Computed values

At the r²SCAN level, Co and Mn on each other's sites in Mn2CoAl (space group F-43m) (charge: 0) shows a formation energy of a close antisite pair of 0.22 eV.